Calculated properties

cleavage of Al(CH3)2ClI* into Al(CH3)2Cl* and I* on Al/Cu-terminated η2-CuAl(001) (setting with b shortest and a longest) by harmonic transition-state theory on optB88-vdW//rev-vdW-DF2 (remark: the same calculation in rev-vdW-DF2 missed its lab check on barriers) → log10 of the forward rate constant in s⁻¹ (200 °C) 8.0, log10 of the forward rate constant in s⁻¹ (300 °C) 8.8, log10 of the forward rate constant in s⁻¹ (400 °C) 9.4, log10 of the backward rate constant in s⁻¹ (300 °C, per site at unit coverages) 6.6
aq. H2O2 oxidation of In(OH)2(H2O)-SbH2 (In-Sb bond, InSb cluster model), 3 further explicit waters, etchant at 1 mol/L, multistep oxidation by LC-ωPBE-D3(BJ)/SMD//B3LYP-D4 (remark: this method missed its lab check; includes the metal's uptake of water; the metal may hold too few waters) → Gibbs energy of the second transition state relative to the separated reactants (Sb-O forms, In-Sb breaks, O-O breaks and H transfer, 25 °C) 127.0 kJ/mol
α-quartz silicon(IV) oxide (P3221, #154), substitutional bismuth impurity at the silicon site, charge 0, spin 1/2, about C1 symmetry, nucleus: O with 1 Si at 1.62 Å and 1 Bi at 2.11 Å, with the most spin by HSE06 → isotropic ¹⁷O hyperfine coupling a -77.6 MHz, axial ¹⁷O hyperfine coupling b (A∥ = a + 2b) -52.2 MHz, net spin on the atom (in its Voronoi cell) 0.299 electrons, net s spin on the atom (in its PAW sphere) 0.011 electrons, net p spin on the atom (in its PAW sphere) 0.266 electrons
amorphous In-Ga oxide (In:Ga = 3:1), In atom (bonded to 6 O at 2.08 to 2.29 Å), defect-free, quenched sample 5 by HSE06 on r²SCAN geometries (remark: such values missed their lab check, which had only other elements; a learned potential made the glass) → quadrupole coupling C_Q of ¹¹⁵In 310 MHz
zinc-blende InP (F-43m), Be on In's site next to Se on P's site, charge 0, C3v symmetry, local vibrational mode: the 4th highest of 4, 2-fold degenerate, in a phonon gap by r2SCAN (remark: its lab check passed, but had no case like this) → harmonic wavenumber 247 cm-1
(11-20) face of 4H-SiC, initially bare, after adsorbing 0.9 HCl per square nanometre, removal of one surface atom as SiCl(g), 1.07 nm² cell by RPBE//r²SCAN+rVV10 (remark: not checked against measurements; an upper bound) → removal energy (at the easiest site found, with any ligands taken from the surface) 7.28 eV
RhCl(PF3)2* dissociation into RhCl(PF3)* and PF3* on H-precovered Rh(111) (12.7 H/nm²), 1.57 nm² cell by harmonic transition-state theory on rev-vdW-DF2 (remark: this method missed its lab check on clean surfaces' barriers; the barrier may be too high, as the path starts above the reactants' lowest state; may be too fast, as any rise to the separated fragments isn't counted) → log10 of the forward rate constant in s⁻¹ (200 °C) 5.4, log10 of the forward rate constant in s⁻¹ (300 °C) 6.6, log10 of the forward rate constant in s⁻¹ (400 °C) 7.4, log10 of the reaction probability per collision from the gas (300 °C, if the layer doesn't block it) 0.0
reaction Ru(tmm)(CO)3* → Ru(CH2C(CH)CH2)(CO)3* + H* on Al/Ru-terminated RuAl(110), tmm: trimethylenemethane by harmonic transition-state theory on optB88-vdW//rev-vdW-DF2 (remark: the same calculation in rev-vdW-DF2 missed its lab check on barriers; a ligand is bound by another atom than usual) → log10 of the backward rate constant in s⁻¹ (300 °C, per site at unit coverages) -1.1
Cu(111)/bcc Ta(110) CSL heterointerface containing Y, one solute atom per 0.78 nm², matched at 14:10 surface cells, rotated by 10.2°, Ta strained by 3.1% and -2.7% by RPBE (remark: the same calculation in r2SCAN missed its lab check; an idealized interface, with no sites tried inside the Ta; the conductor would break within itself first) → Rice-Wang change in the work of separation per solute atom (negative if embrittling) (solute on the Cu fracture surface) -0.48 eV
H-terminated InN(0001) apart from the reaction site, reaction AlCH3(g) + NH2* → NH(AlH(CH3))* (insertion in a surface bond) at a surface In atom, H on three top atoms in four, a neighbouring In bears H, 1.30 nm² cell by r²SCAN+rVV10 (remark: not checked against measurements; the path was followed in a higher electronic state; the surface rearranged as it relaxed) → transition-state energy (relative to the separated reactants) -2.38 eV, reverse barrier (from an intermediate) 0.81 eV
the reaction Ru(Me-amd)2(CO)2* → Ru(Me-amd)(CO)2* + Me-amd* on Ru(0001) precovered with 5.0 CH3 per nm², 1.59 nm² cell, Me-amd: N,N'-dimethylacetamidinate by optB88-vdW//rev-vdW-DF2 (remark: the same calculation in rev-vdW-DF2 missed its lab check on clean surfaces' barriers; any barrier to entering the layer is left out; DFT didn't follow the whole path) → energy of the transition state relative to the gas-phase reactant -1.92 eV
Ru at the Σ9 (111)/(-1-15)[1-10] asymmetric tilt grain boundary in fcc Cu, substituting for Cu, 3.01 solute atoms per nm² by PBEsol + Landauer transport (remark: the same calculation in r2SCAN missed its lab check on pure metals' clean boundaries; a lower structure may exist; may not be converged) → specific resistance added to the clean boundary's 0.194 fΩ m², specific resistance 0.338 fΩ m², mean electron reflection probability (incident from the (111) grain) 26.9 %, mean electron reflection probability (incident from the (-1-15) grain) 28.1 %, Landauer conductance per area 0.8139 ×10¹⁵ S/m²
CO adsorbed on the clean TaC(100) surface, coverage 0.78 per nm², intact by vdW-DF2 (remark: the same calculation in r2SCAN+rVV10 missed its lab check) → adsorption energy (negative if bound) -0.93 eV
perovskite BaZrO3 with 1 Zr for Ba and 1 Ba vacancy in 8 formula units, lowest arrangement found, stress-free, space group Pmm2, pseudocubic axes a ≤ b ≤ c by PBEsol on r²SCAN+rVV10 geometries (remark: not checked against measurements) → mean Born effective charge of O along a -2.97 e, mean Born effective charge of O along b -2.87 e, mean Born effective charge of O along c -2.66 e
amorphous form of Ga2O3, O atom (bonded to 3 Ga at 1.85 to 1.92 Å) (the lower in coupling of 2 such), defect-free, quenched sample 6 by r2SCAN (remark: such values missed their lab check; a learned potential made the glass) → quadrupole coupling C_Q of ¹⁷O 5.46 MHz, field-gradient asymmetry η 0.27
amorphous multicomponent oxide with In, Ga and Zn cations in a mole ratio of 3:1:1, O atom (bonded to 1 In, 1 Ga and 2 Zn; 2.98 Å from the defect) at an O vacancy with one H 3.6 Å away (charge -1; as H on metal; the missing O was bonded to 3 In; the metals nearest to the vacant site are Ga at 1.7 Å, In at 1.7 Å, In at 2.3 Å, In at 3.1 Å and In at 3.1 Å) by r2SCAN (remark: such values missed their lab check; a learned potential made the glass; it may ionize in a larger cell; metals trap two of the electrons, and in HSE06 such forms are almost never as stable as charge +1) → quadrupole coupling C_Q of ¹⁷O -2.38 MHz, field-gradient asymmetry η 0.70